Calculated properties

triclinic As1 N39 Si20 Zn20 (P1) was studied in DD-RSH-CAM with spin-orbit coupling, where its calculated band gap equals 3.88 eV.